Calculated properties

Formula & System & Functional & Remark & Core-level Hf 4f7/2 binding energy (from the vacuum level of the adsorbate-free surface, calibrated to one measured line) [eV] \\
\hline
amorphous HfO2 with 6.7 OH per nm² & surface Hf atom (bonded to 6 O, and to O of the adsorbate; 3.2 Å below the adsorbate-free surface's top heavy atom) beside reacted HCOOH (split into CHO2 (on Hf) and H (on O)), coverage 0.84 per nm² & r2SCAN ΔSCF on r2SCAN+rVV10 geometries & its lab check passed, but had no case like this; one small patch, and a learned potential made the glass; its calibration, in a metal, may not carry over; other products may be lower; less sure for a transition metal in a compound & 20.73 \\